First-principles data

GaB2N3 [Cmc2_1] | HSE | magnetization M: 0.0 Bohr magnetons per atom
scandium titanium ruthenium silicide ScTi3Ru6Si2 [Immm] | r²SCAN | magnetization M: 0.0 Bohr magnetons per atom